gaseous MnOCl, name: chlorooxomanganese
functional: G0W0@ωB97X-D3(BJ)//ωB97X-D3(BJ)
remark: not checked against measurements; spin-contaminated
binding energy of occupied level 7 counted down from the HOMO, degenerate levels counted once: 12.4 eV
binding energy of occupied level 8 counted down from the HOMO, degenerate levels counted once: 13.8 eV
binding energy of occupied level 9 counted down from the HOMO, degenerate levels counted once: 14.1 eV
binding energy of occupied level 10 counted down from the HOMO, degenerate levels counted once: 14.1 eV
binding energy of occupied level 11 counted down from the HOMO, degenerate levels counted once: 14.2 eV
binding energy of occupied level 12 counted down from the HOMO, degenerate levels counted once: 14.7 eV

trinickel silicide (space group #221), Cl interstitial, other low-energy configuration (not the ground-state site), Cl next to 6 Ni, Ni host atoms pushed off lattice sites, d = 1.15 Å to nearest ideal Ni site
functional: PBEsol on rescaled r2SCAN geometries
remark: not checked against measurements; the small cell strains the interstitial, raising its energy
energy above the r2SCAN ground-state configuration (Cl coordinated by 6 Ni, ZPE not included): 0.11 eV

amorphous In-Ga-Zn oxide (In:Ga:Zn = 1:1:4), Zn atom (bonded to 4 O at 1.94 to 2.02 Å) (the lower in coupling of 2 such), defect-free, quenched sample 6
functional: r²SCAN
remark: such values missed their lab check; a learned potential made the glass; the sign means little, as η is near 1
⁶⁷Zn quadrupolar coupling constant C_Q: -12.0 MHz
quadrupolar asymmetry parameter ηQ: 0.99

MgZn7Se8 (space group F-43m), Er on Mg's site, an ordered alloy
functional: HSE06 + a hydrogenic model with r2SCAN's band mass
remark: the host's gap may be too narrow; this method missed its lab check; 4f levels left out
donor level (0/+1) above Ev: 2.47 eV
donor level (0/+1) below Ec: 0.02 eV

baddeleyite (zirconium oxide), Hf–Al defect pair (Hf_Zr–Al_Zr), charge -1, atom: O with 1 Al at 1.86 Å, 1 Zr at 2.03 Å and 1 Hf at 2.14 Å, 1.9 Å from the defect
functional: r²SCAN
ground-state Bader charge of O: -1.39 e
change in O Bader charge relative to the perfect crystal: -0.09 e

pristine Ge(100) in the p(2×2) asymmetric-dimer structure, band of the rock of CH3 bonded to C (mixed with the N-C stretch of CH2 bonded to C and N; C-C stretch of CH3 bonded to C; the 2nd highest in wavenumber of 3 such; one mode per cell) at the reacting site after the step Hf(NEtMe)4 → Hf(NEtMe)3* + NEtMe*, simulation cell of 1.3 nm²
functional: rev-vdW-DF2
remark: not checked against measurements; the product may have lower forms
integrated IR absorption intensity per cell, polarised along the surface normal: 21 km/mol

GaN(10-10), with one F on each top Ga and one H on each top N, after replacing 3.0 N per nm² by 3 F each, reaction N(surface) + 3 HF(g) → 3 F(surface) + NH3(g), 0.99 nm² cell
functional: RPBE//r2SCAN+rVV10
remark: not checked against measurements; a rebuilt layer, which a real surface needn't reach
average ΔE of reaction over the coverage range from zero to the present coverage: -0.64 eV
avg. reaction energy, initial coverage 2.0 nm⁻², final coverage as stated: -0.69 eV

clean Si-Co-Si trilayer-terminated CoSi₂(111), surface Co atom (bonded to 7 Si, and to O and Ru of the adsorbate; 0.7 Å below the adsorbate-free surface's top heavy atom) beside reacted RuO4 (split into O3Ru (on Co and Si) and O (on Co and Si)), surface coverage 0.91 nm⁻²
functional: r2SCAN+rVV10
remark: other products may be lower
shortest Co–Si bond: 2.27 Å
maximum Co–Si bond length: 2.58 Å
surface–adsorbate Co–O bond length: 2.15 Å
surface–adsorbate Co–Ru bond length: 2.59 Å

alpha-quartz silicon dioxide, Sn–Sn defect pair (Sn_Si–Sn_Si), charge -1, spin 1/2, about C1 symmetry, nucleus: Si with 4 O at 1.59 to 1.62 Å, 4.89 Å from the atom with the most spin
functional: DD-PBE0 on HSE06 geometries
remark: a lower, rearranged state exists
local spin population from Voronoi analysis: 0.005 electrons

OH/H-terminated AlN(10-10) (one OH on each top-layer Al, one H on each top-layer N), surface O atom (bonded to Al, and to W of the adsorbate; level with the adsorbate-free surface's top heavy atom) beside the adsorbed product of the step O-H* + WF6 → O-WF5* + HF, surface coverage 1.08 nm⁻²
functional: PBEsol ΔSCF on r2SCAN+rVV10 geometries
remark: its lab check passed, but had no case like this; the surface is metastable, as it has a lower form; the product may have lower forms
O 1s core-level binding energy (CLBE, from the surface's pre-adsorption vacuum level, aligned to one measured peak): 536.96 eV

interstitial oxygen near the 4H-SiC(11-20)/SiO₂ interface, a-SiO₂, 0.4 Å from interface 2, bonding 1 C + 2 Si (charge 0) / 2 Si (charge -2)
functional: HISS
remark: one site in one model; its rebonding leaves an atom further out short of a bond; its depth differs with its charge; the same calculation in HSE06 missed its lab check
spacing of the (q/q−1) and (q+1/q) charge transition levels, U_eff = ε(q/q−1) − ε(q+1/q), at q = -1: 0.43 eV

rock-salt AlN co-doped with 8.33 at.% Li and 16.7 at.% Ti (cation basis), fully relaxed, single Al₃₆Ti₈Li₄N₄₈ SQS
functional: r2SCAN+rVV10
remark: not checked against measurements
lattice parameter a: 4.086 Å